DFT results

WHfB [P3m1, no. 156] was studied in PBEsol, where its electronic DOS in a window of about ±0.2 eV centered on the Fermi energy equals 0.779 states/eV per atom and its mean Fermi velocity ⟨v_F⟩ equals 3.357 10⁵ m/s.
Within PBEsol, Sn3Sr2BaO9 [P4/mmm, no. 123] (-1.5% biaxial strain parallel to (001)) is found to have a m_h* (harmonic average over directions) of 1.363 mₑ, an E(ε) − E(0) of 7.146 meV/atom and an average in-plane stress (σ_xx + σ_yy)/2 (tensile > 0) of -5.480 GPa.